Crystal & Case & Functional & Remark & Result \\
\hline
H-decorated O vacancy near the interface of amorphous HfO₂ on amorphous In₃GaZn₂O₈ & distance from interface 1 into the amorphous HfO₂: 0.1 Å & HISS & one site in one model; a metastable level in HSE06; the glass itself may hold the carrier; the passivant doesn't stay bonded at the defect; includes a wider rearrangement of the stack; the same calculation in HSE06 missed its lab check & transition level above valence band of amorphous In3GaZn2O8 (+2/+1) 2.79 eV \\
the gas-phase dissociation Nb(O)Me3⁺ → NbMe3 + O⁺ & - & ωB97M-V//ωB97X-D3(BJ) & not checked against measurements & dissociation energy at 0 K 12.42 eV \\
copper interstitial in amorphous TeO₂ & charge state +1, averaged over the lowest-energy site in each cell & DFT (r2SCAN) & this method missed its lab check; a learned potential made the glass & distance from Cu to its nearest atom 1.88 Å \\
gaseous RuOF4 & name: tetrafluorooxoruthenium & CCSD(T)//ωB97X-D3(BJ) & not checked against measurements; a large triples correction & vertical ionization energy 12.04 eV; adiabatic ionization energy 11.93 eV \\
rhombohedral perovskite LaAlO₃ & Clᵢ migration, path: the lowest for long-range travel, charge +1 & DFT (PBEsol) & rough, as the host's stress is far from linear; a rival form or path lies close; depends on the cell's size; not checked against measurements & migration volume (positive if pressure raises the barrier) -0.7 Å³; slope of the migration barrier with tensile biaxial strain in the (001) plane 217 meV/%; slope of the migration barrier with tensile strain under uniaxial stress along [100] (minimum over orientations) -65 meV/%; slope of the migration barrier with tensile strain under uniaxial stress along [100] (maximum over orientations) 89 meV/% \\
reaction OsBr(g) + e⁻ → Os⁺(g) + Br⁻(g) + e⁻ & - & r2SCAN-D4//ωB97X-D3(BJ) & not checked against measurements; includes a large, rough spin-orbit shift & thermochemical threshold energy at 0 K 8.31 eV \\
Be–Mo pair (neutral atoms, isolated) & lowest-energy state found, classical scattering from the repulsive branch, as a function of c.m. collision energy & scalar-relativistic CCSD(T) & not checked against measurements & momentum-transfer cross section (at 100 eV) 2.21 Å²; momentum-transfer cross section (at 300 eV) 1.20 Å²; momentum-transfer cross section (at 1000 eV) 0.532 Å²; momentum-transfer cross section (at 3000 eV) 0.216 Å² \\
a-InGaO (In:Ga = 3:1) & In atom (neighbours O at 2.05, 2.05, 2.08 and 2.08 Å; nearest metal In at 3.38 Å; 2.23 Å from the defect) at an O vacancy (charge +2; the missing O was bonded to 3 In and 1 Ga; nearest metals In at 2.2 Å, Ga at 2.3 Å, In at 2.3 Å, In at 2.8 Å and Ga at 3.1 Å) & DFT (r2SCAN) & such values missed their lab check, which had only other elements; a learned potential made the glass & quadrupole coupling C_Q of ¹¹⁵In 400 MHz; field-gradient asymmetry η 0.21 \\
free-standing TiO₂(101) thin film (rutile, P42/mnm, 6 cation layers) & double-sided adsorption, 1 NH₃ per side per (2×1) cell of 50 Å² & r2SCAN+rVV10 & not checked against measurements; sensitive to the arrangement of H; the k-mesh can miss a band edge & electron affinity (from the bulk band edge, mean of both faces) 3.40 eV \\
ZrF₄ in amorphous form & reaction Zr* + F* + Al(CH3)3(g) → Zr(CH3)* + AlF(CH3)2(g) at a top Zr atom (originally bonded to 6 F), A = 1.39 nm² per surface cell & HSE06-D3(BJ)//r2SCAN+rVV10 & not checked against measurements; one site of one small amorphous model & reaction energy of the ligand's uptake 0.27 eV \\
amorphous ZrO₂ network & one He atom & r2SCAN+rVV10 & not checked against measurements; a learned potential made the glass & barrier to permeation (highest point of the easiest path through the glass, relative to the free gas, median over 5 cells) 1.93 eV; barrier to permeation with zero-point energy (highest point of the easiest path through the glass, relative to the free gas, median over 5 cells) 2.00 eV; barrier to diffusion (highest point of the easiest path through the glass, relative to the lowest site, median over 5 cells) 1.74 eV; barrier to diffusion with zero-point energy (highest point of the easiest path through the glass, relative to the lowest site, median over 5 cells) 1.74 eV \\
AB-type thermal ALD cycle for Ir on Ir(111) (A = Ir(C5H5)(CO)2, B = (CH₃)₃CNH₂) & doses: 10 Pa for 2 s then 100 Pa for 10 s, with 5 s purges & a mean-field microkinetic model on r2SCAN+rVV10//rev-vdW-DF2 (worse than guessing on published processes) & this model missed its lab check; the precursor already loosens a ligand as it lands; the model has no sink for the precursor's carbon, so any that stays limits growth; no growth of Ir, with solid C favoured; that may be false, as this functional puts deposition too far uphill & net Ir growth per cycle (100 °C) 0.00 atoms/nm²; net Ir growth per cycle (200 °C) 0.00 atoms/nm²; net Ir growth per cycle (300 °C) 0.00 atoms/nm²; net Ir growth per cycle (400 °C) 0.00 atoms/nm² \\